Simulation summary

r2SCAN + SOC predicts that mobile holes (h⁺) in Be<sub>2</sub>GeSiAs<sub>4</sub> [#82] (remark: The undoped crystal's own electrons and holes change the coefficient by 10 μV/K or more up to 10¹⁸ per cm³ at 900 K, and the second set's often at heavier doping and lower temperature too. Those values hang on the gap, and on giving electrons and holes the same relaxation time. r2SCAN usually makes a gap too narrow. HSE06 gives these bands a gap of 1.15 eV) has a Seebeck coefficient at 300 K (doping 1e+18 per cm³) of 436 μV/K, a Seebeck coefficient at 300 K (doping 1e+19 per cm³) of 249 μV/K, a Seebeck coefficient at 300 K (doping 1e+20 per cm³) of 105 μV/K and a Seebeck coefficient at 300 K (doping 1e+21 per cm³) of 37 μV/K.